{"compound": "non-crystalline In–Ga–Zn oxide with [In]:[Ga]:[Zn] = 3:1:2", "system": "Ga atom (bonded to 4 O; 3.14 Å from the defect) at an O vacancy (charge 0; the missing O was bonded to 2 In and 1 Ga; nearest metals In at 1.5 Å, In at 1.6 Å, Ga at 2.9 Å, Ga at 3.1 Å and In at 3.4 Å)", "method": "LAK on r²SCAN geometries", "remark": "such values missed their lab check; a learned potential made the glass; it may ionize in a larger cell; includes a lasting rearrangement of the glass", "quadrupole coupling C_Q of ⁷¹Ga [MHz]": 10.7}
{"compound": "non-crystalline In–Ga–Zn oxide with [In]:[Ga]:[Zn] = 1:3:2", "system": "Ga atom (with a share of the trapped electrons; neighbours O at 1.85, 2.01 and 2.08 Å; nearest metal Zn at 2.57 Å; 1.59 Å from the defect) at an O vacancy holding one H (charge -1; as H on metal; the missing O was bonded to 1 In, 1 Ga and 1 Zn; nearest metals Zn at 1.5 Å, Ga at 1.6 Å, In at 2.4 Å, Ga at 3.1 Å and Zn at 3.3 Å)", "method": "LAK on r²SCAN geometries", "remark": "such values missed their lab check; a learned potential made the glass; the structure isn't a minimum in HSE06; metals trap two of the electrons, and in HSE06 such forms are almost never as stable as charge +1", "quadrupole coupling C_Q of ⁷¹Ga [MHz]": -30.3, "field-gradient asymmetry η": 0.58}
{"compound": "non-crystalline In–Ga–Zn oxide with [In]:[Ga]:[Zn] = 1:4:1", "system": "Ga atom (bonded to 5 O at 1.84 to 2.03 Å), sample 1, generated by quenching, no defect introduced", "method": "HSE06 on r²SCAN geometries", "remark": "such values missed their lab check; a learned potential made the glass", "quadrupole coupling C_Q of ⁷¹Ga [MHz]": -21.3}
{"compound": "amorphous In-Ga-O with In:Ga = 1:1", "system": "Ga atom (bonded to 4 O; 3.64 Å from the defect) at an O vacancy (charge +2; the missing O was bonded to 2 In and 1 Ga; nearest metals In at 2.1 Å, In at 2.4 Å, Ga at 2.6 Å, Ga at 3.6 Å and In at 3.7 Å)", "method": "r²SCAN", "remark": "such values missed their lab check; a learned potential made the glass; includes a lasting rearrangement of the glass", "quadrupole coupling C_Q of ⁷¹Ga [MHz]": -8.0, "field-gradient asymmetry η": 0.80}
{"compound": "amorphous In-Ga oxide (In:Ga = 2:1)", "system": "Ga atom (bonded to 4 O; 3.02 Å from the defect) at interstitial H (charge -1; as H on metal; nearest metals Ga at 1.8 Å, In at 1.8 Å, In at 2.9 Å, Ga at 3.0 Å and Ga at 3.3 Å)", "method": "HSE06 on r²SCAN geometries", "remark": "such values missed their lab check; a learned potential made the glass; usually not the lowest form at this charge", "quadrupole coupling C_Q of ⁷¹Ga [MHz]": -11.0}
{"compound": "non-crystalline In–Ga–Zn oxide with [In]:[Ga]:[Zn] = 3:2:1", "system": "Ga atom (bonded to 4 O; 3.70 Å from the defect) at an O vacancy (charge 0; the missing O was bonded to 2 In and 2 Ga; nearest metals In at 1.9 Å, Ga at 2.2 Å, In at 2.3 Å, Ga at 2.4 Å and In at 2.9 Å)", "method": "r²SCAN", "remark": "such values missed their lab check; a learned potential made the glass", "quadrupole coupling C_Q of ⁷¹Ga [MHz]": 23.5, "field-gradient asymmetry η": 0.43}
{"compound": "reduced-density amorphous InGaZnO4 (ρ = 5.24 g cm⁻³)", "system": "Ga atom (bonded to 4 O; 3.06 Å from the defect) at interstitial H (charge -1; as H on metal; nearest metals In at 1.9 Å, In at 2.1 Å, Ga at 3.1 Å, Ga at 3.1 Å and Zn at 3.4 Å)", "method": "LAK on r²SCAN geometries", "remark": "such values missed their lab check; a learned potential made the glass; usually not the lowest form at this charge", "quadrupole coupling C_Q of ⁷¹Ga [MHz]": 9.1}
{"compound": "non-crystalline In–Ga–Zn oxide with [In]:[Ga]:[Zn] = 1:3:6", "system": "Ga atom (bonded to 5 O at 1.82 to 2.05 Å), sample 4, generated by quenching, no defect introduced", "method": "r²SCAN", "remark": "such values missed their lab check; a learned potential made the glass", "quadrupole coupling C_Q of ⁷¹Ga [MHz]": -16.6, "field-gradient asymmetry η": 0.89}